Simulation summary

With r²SCAN, we obtain for an extra He atom in amorphous MoN (in one cell, at the most stable site, with nearby atoms N 2.13, N 2.22, N 2.23, Mo 2.28, N 2.28, Mo 2.68, Mo 2.73, Mo 2.85, Mo 2.88 Å away, without zero-point energy) (remark: not checked against measurements; a learned potential made the glass) a lowest solution energy per atom vs. He gas of 1.11 eV.